| formula | case | functional | dNN(Ag–Se) at q = 0 [angstrom] | silver displacement from the lattice site in the 0 charge state [angstrom] | dNN(Ag–Se) at q = -1 [angstrom] | silver displacement from the lattice site in the -1 charge state [angstrom] |
|---|---|---|---|---|---|---|
| zinc-blende ZnSe | Ag at the Zn position (Ag_Zn) | r2SCAN meta-GGA | 2.57 | 0.01 | 2.56 | 0.06 |